## H-terminated Si(100)-(2×1) (one H per dimer atom), etch step (*Si)2(*SiH)Si• + Br2(g) → (*Si)2(*SiH)SiBr + Br(g) (the dangling bond taking Br from Br2), lateral cell size: 1.18 nm²
HSE06-D3(BJ)//r2SCAN+rVV10 results
remark: its k-points omit Γ, so the gap may be too wide
computed thin-slab bandgap (before the etch step, surface states included): 1.47 eV
position of the slab's highest filled level prior to reaction, with the vacuum level set to zero: -5.29 eV
E_LUMO (slab, before reaction, vs. vacuum): -3.82 eV
computed Eg (thin slab with surface states, after the step, any gaseous product desorbed): 2.10 eV
highest occupied eigenvalue of the reacted slab, referenced to the vacuum level, with no gas-phase products present: -5.72 eV
position of the slab's lowest empty electronic level after the step and loss of any gaseous product (vacuum level set to zero): -3.61 eV

## Ge(110), with one F on each top Ge atom, etch step (*Ge)(*GeF)2GeF + H2O(g) → (*Ge)(*GeF)2Ge(OH) + HF(g) (H2O replacing F), 1.36 nm² cell
HSE06-D3(BJ)//r2SCAN+rVV10 results
remark: its k-points omit Γ, so the gap may be too wide
computed thin-slab bandgap (before the etch step, surface states included): 2.43 eV
position of the slab's highest filled level prior to reaction, with the vacuum level set to zero: -7.84 eV
E_LUMO (slab, before reaction, vs. vacuum): -5.41 eV
computed Eg (thin slab with surface states, after the step, any gaseous product desorbed): 2.41 eV
highest occupied eigenvalue of the reacted slab, referenced to the vacuum level, with no gas-phase products present: -7.70 eV
position of the slab's lowest empty electronic level after the step and loss of any gaseous product (vacuum level set to zero): -5.29 eV

## (101) face of α-cristobalite (SiO2) bearing 4.9 single silanols (≡Si–OH) per square nanometre, reaction O-Ta(NtBu)(NMe2)2* + NH3 → O-Ta(NtBu)(NH2)(NMe2)* + HNMe2 (co-reactant's ligand exchange; following O-H* + Ta(NtBu)(NMe2)3 → O-Ta(NtBu)(NMe2)2* + HNMe2; the grafted Ta is bonded to one O of the surface), computational cell spanning 1.63 nm^2
HSE06-D3(BJ)//r2SCAN+rVV10 results
computed electronic gap of the thin slab model with its surface states prior to the reaction step: 5.11 eV
ε_HOMO of the starting slab relative to the vacuum level: -5.97 eV
pre-reaction slab LUMO (vs. vacuum): -0.86 eV
computed HOMO–LUMO gap of the thin slab at the TS (including surface states): 5.05 eV
computed post-reaction bandgap of the thin slab with surface states included and any volatile product desorbed: 5.46 eV
position of the slab's highest filled level on the vacuum scale following the reaction and release of any volatile product: -6.37 eV

## dimerized Si0.5Ge0.5(100)-(2×1) with all dimer atoms singly capped by chlorine, etch step (*Si)SiCl3 + *Ge-Cl → *Si-*Ge + SiCl4(g), where the two that stay were already bonded before the step (SiCl4 leaving, with a neighbour's Cl; once the site has reacted with 2 Cl2), cleaving the 2.46 Å bond of the Si initially bound to Cl (2.05, 2.05, 2.06 Å) and a second Si (2.46 Å), 1.22 nm² slab cell
HSE06-D3(BJ)//r2SCAN+rVV10 results
remark: includes the strain of a crowded layer; its k-points omit Γ, so the gap may be too wide; one random arrangement of the alloy
computed thin-slab bandgap (before the etch step, surface states included): 2.05 eV
position of the slab's highest filled level prior to reaction, with the vacuum level set to zero: -6.64 eV
E_LUMO (slab, before reaction, vs. vacuum): -4.60 eV